Calculated properties

ZrTiS₂Se₂, isolated sheet; BLYP (remark: doubtful: it includes the strain energy of another functional's geometry); mixing energy relative to isostructural TiSSe and ZrSSe sheets 19.75 meV/atom
ZrTi₃S₄Se₄, isolated sheet; BLYP (remark: doubtful: it includes the strain energy of another functional's geometry); mixing energy relative to isostructural TiSSe and ZrSSe sheets 14.49 meV/atom